Zn substituting for Pd in Hf2PdSb3 (space group P-4m2) (1 in 4) was studied in DFT-PBEsol, where its density of states within about 0.4 eV of the Fermi energy equals 0.516 states/eV per atom.

Within hybrid DFT (HSE06), S substituting for O (6-fold site) in Ca6SnO8 (space group Fm-3m) (1 in 16) is found to have a calculated maximum gap around the Fermi energy of 4.395 eV and a calculated gap between the highest occupied and lowest unoccupied levels of 4.395 eV.

Within DFT-PBEsol, the (001) face of ordered Mg0.5Zn0.5S (space group No. 62) (13.7 Å film) is found to have an ionization potential (IP) of 5.86 eV.

The Sn(Sb) defect in SbSeCl (space group No. 166) (1 in 8) was studied in mTASK (remark: doubtful: the moment doesn't fit the electron count, so bands are partly filled on this k-mesh), where its total spin moment per cell equals 0.781 Bohr magnetons and its maximum local spin moment equals 0.193 Bohr magnetons.